{"formula": "Ga2Rh2Sr", "sg": "Fddd", "xc": "DFT (PBEsol)", "magnetic moment [Bohr magnetons per atom]": 0.00}